DFT results

We ran r2SCAN+rVV10 on hydroxylated wurtzite ZnO(0001), with 5.6 bridging OH per nm², after replacing 5.5 OH per nm² by F (1.08 nm² cell) (remark: the polar slab has an unscreened field) and found that its number of back bonds broken in the simulation cell is 0.0.
We ran r2SCAN+rVV10 on HBr/MgO(100) (0.7 molecules nm⁻² adsorbed on the clean surface) (1.41 nm² surface cell) and found that its number of back bonds broken in the simulation cell is 0.0.
When HF-exposed β-Si₃N₄(0001) with 6.0 NH₂/nm² and 6.0 NH/nm², after 1.3 HF/nm² had adsorbed (1.50 nm² surface cell) is calculated with r2SCAN+rVV10, the number of back bonds broken in the simulation cell is 0.0.
When initially bare Pt(110), after adsorbing 18.4 Cl per nm² (0.87 nm² cell) is calculated with r2SCAN+rVV10 (remark: a rebuilt layer, which a real surface needn't reach; its electronic state is in doubt; r2SCAN+rVV10's magnetism here may be an artefact), the number of back bonds broken in the simulation cell is 32.
We ran r2SCAN+rVV10 on Si(111) terminated with 1 ML H (one per top Si atom) and loaded with 3.5 HCl/nm² (1.15 nm² surface cell) (remark: a rebuilt layer, which a real surface needn't reach) and found that its number of back bonds broken in the simulation cell is 5.
We ran r2SCAN+rVV10 on a slab of GaN(0001) passivated with OH on ¾ of its uppermost Ga atoms and H₂O on the remaining ¼, at an added HF coverage of 7.6 per nm² (1.05 nm² surface cell) (remark: a rebuilt layer, which a real surface needn't reach; the polar slab has an unscreened field; the starting surface has a lower form) and found that its number of back bonds broken in the simulation cell is 3.
We ran r2SCAN+rVV10 on initially bare Ir(111), after adsorbing 5.2 S per nm² (0.76 nm² cell) and found that its number of back bonds broken in the simulation cell is 0.0.
We ran r2SCAN+rVV10 on amorphous HfO₂ with a starting OH coverage of 6.7 nm⁻² and an adsorbed HF loading of 6.7 nm⁻² (1.20 nm² surface cell) (remark: a rebuilt layer, which a real surface needn't reach; one patch of a glass that a learned potential made) and found that its number of back bonds broken in the simulation cell is 8.
When the clean Ni(111) surface after uptake of 1.6 Cl atoms/nm² (0.62 nm² surface cell) is calculated with r2SCAN+rVV10, the number of back bonds broken in the simulation cell is 0.0.
When the clean Cu(100) surface after uptake of 11.8 N atoms/nm² (1.01 nm² surface cell) is calculated with r2SCAN+rVV10 (remark: the slab may be too thin), the number of back bonds broken in the simulation cell is 0.0.
We ran r2SCAN+rVV10 on Cl/c-TaN(100) (cubic phase) with 15.6 Cl atoms nm⁻² adsorbed on the originally clean surface (0.77 nm² surface cell) (remark: a rebuilt layer, which a real surface needn't reach; r2SCAN+rVV10's magnetism here may be an artefact; the slab may be too thin; the starting surface has a lower form) and found that its number of back bonds broken in the simulation cell is 16.
When restructured clean β-Ga₂O₃(010) after O-to-F exchange of 0.7 O nm⁻² at 2 F per O removed (1.37 nm² surface cell) is calculated with r2SCAN+rVV10 (remark: a rebuilt layer, which a real surface needn't reach), the number of back bonds broken in the simulation cell is 2.
We ran r2SCAN+rVV10 on the clean Al(110) surface after uptake of 13.3 N atoms/nm² (0.90 nm² surface cell) (remark: a rebuilt layer, which a real surface needn't reach) and found that its number of back bonds broken in the simulation cell is 36.
We ran r2SCAN+rVV10 on initially bare RuAl(110), after adsorbing 4.0 Br per nm² (1.00 nm² cell) (remark: r2SCAN+rVV10's magnetism here may be an artefact) and found that its number of back bonds broken in the simulation cell is 0.0.
When initially bare Ru(0001), after adsorbing 15.9 H per nm² (0.76 nm² cell) is calculated with r2SCAN+rVV10, the number of back bonds broken in the simulation cell is 0.0.
We ran r2SCAN+rVV10 on the (111) surface of cubic bixbyite Y₂O₃, initially clean, following adsorption of 3.1 HCl nm⁻² (1.94 nm² surface cell) (remark: a rebuilt layer, which a real surface needn't reach) and found that its number of back bonds broken in the simulation cell is 2.
We ran r2SCAN+rVV10 on initially bare InP(110), after adsorbing 1.4 Cl per nm² (1.47 nm² cell) and found that its number of back bonds broken in the simulation cell is 0.0.
When TiN(100) slab, initially bare, with H surface coverage of 16.8 atoms per square nanometre (0.71 nm² surface cell) is calculated with r2SCAN+rVV10 (remark: a rebuilt layer, which a real surface needn't reach), the number of back bonds broken in the simulation cell is 8.
When the surface obtained from bare a-InGaZnO₄ by exchanging 3.4 O per nm² for 2 F apiece (1.16 nm² surface cell) is calculated with r2SCAN+rVV10 (remark: a rebuilt layer, which a real surface needn't reach; one patch of a glass that a learned potential made), the number of back bonds broken in the simulation cell is 3.
We ran r2SCAN+rVV10 on initially bare ZrO₂(1̄11) (monoclinic phase), 0.8 O/nm² exchanged, 2 F in for every O out (1.33 nm² surface cell) and found that its number of back bonds broken in the simulation cell is 0.0.
We ran r2SCAN+rVV10 on initially bare Rh(111), after adsorbing 5.4 H per nm² (0.75 nm² cell) (remark: its electronic state is in doubt; r2SCAN+rVV10's magnetism here may be an artefact) and found that its number of back bonds broken in the simulation cell is 0.0.
When hydroxylated rutile SnO2(110), with 4.7 terminal OH and 4.7 bridging OH per nm², after replacing 9.3 OH per nm² by F (1.29 nm² surface cell) is calculated with r2SCAN+rVV10 (remark: sensitive to the slab's thickness), the number of back bonds broken in the simulation cell is 0.0.
When originally bare AlN(101̄0) in which 1.1 N per nm² were replaced by 3 Br apiece (0.93 nm² surface cell) is calculated with r2SCAN+rVV10, the number of back bonds broken in the simulation cell is 0.0.
We ran r2SCAN+rVV10 on initially bare GaAs(110), after adsorbing 8.9 Cl per nm² (1.35 nm² cell) (remark: a rebuilt layer, which a real surface needn't reach) and found that its number of back bonds broken in the simulation cell is 14.